First-principles data

a-HfO$_{2}$ with a surface OH coverage of 6.7 per nm², reaction MeSH → SMe* + H* (by S-H scission; MeSH = methanethiol), 10 Pa gas pressure, 1.19 nm² cell / transition-state theory on r2SCAN+rVV10 (remark: this method missed its lab check on sticking probabilities; one patch of a glass that a learned potential made; other bonds change too; with estimated vibrations) / log10 of the frequency factor for reaction of the adsorbed molecule in s⁻¹ at 250 °C: 13.5 / log k (base 10, k in s⁻¹) for the surface reaction from the adsorbed state at 250 °C: 10.1
bare W(110), reaction Hf(OtBu)4 → Hf(OtBu)3* + OtBu* (Hf(OtBu)4 = tetrakis(tert-butoxo)hafnium) at a full inhibitor layer of acetic acid (bound by AcOH → C2H3O2* + ½ H2; 7.4 per nm²), 1.48 nm² cell, gas at 10 Pa / transition-state theory on r2SCAN+rVV10 (remark: not checked against measurements; a surface atom is drawn up, over an unknown barrier; from a constrained structure, not a true saddle; the inhibitors move aside, over an unknown barrier; with estimated vibrations) / log10 of the frequency factor for reaction of the adsorbed molecule in s⁻¹ at 250 °C: 9.8 / log k (base 10, k in s⁻¹) for the surface reaction from the adsorbed state at 250 °C: -70.3
NH$_{2}$/NH-terminated amorphous Si$_{3}$N$_{4}$ (4.3 NH$_{2}$/nm², 4.3 NH/nm²), reaction N-H* + HfCpCl3 → N-Hf(C5H5)Cl2* + HCl (HfCpCl3 = trichloro(cyclopentadienyl)hafnium) at a full inhibitor layer of acetic acid (bound by AcOH + NH2* → C2H3O2* + NH3; 4.3 per nm²), 10 Pa gas pressure, 1.16 nm² cell / transition-state theory on r2SCAN+rVV10 (remark: not checked against measurements; its edge-sharing tetrahedra may be unusually reactive; one patch of a glass that a learned potential made; the slab has a lower form; with estimated vibrations) / log10 of the frequency factor for reaction of the adsorbed molecule in s⁻¹ at 250 °C: 13.1 / log k (base 10, k in s⁻¹) for the surface reaction from the adsorbed state at 250 °C: -4.0
clean (110) facet of Mo, reaction Hf(NMe2)4 → Hf(NMe2)3* + NMe2* (Hf(NMe2)4 = tetrakis(dimethylamido)hafnium) at a full inhibitor layer of pyridine (bound by pyridine → C5H4N* + ½ H2; 4.6 per nm²), less one molecule per cell,, 10 Pa gas pressure, 1.54 nm² cell / transition-state theory on r2SCAN+rVV10 (remark: not checked against measurements; with estimated vibrations) / log10 of the frequency factor for reaction of the adsorbed molecule in s⁻¹ at 250 °C: 9.0 / log k (base 10, k in s⁻¹) for the surface reaction from the adsorbed state at 250 °C: -8.9